r2SCAN+U predicts that Fe7O9F3 [R3] has a largest atomic moment of 4.00 μB, a magnetisation of 0.29 T and a lead of parallel spins over the best other order of -231.1 meV per magnetic atom. r²SCAN predicts that ordered GeSe0.5S1.5 [Pc] has an energy of formation of -0.3 eV per atom.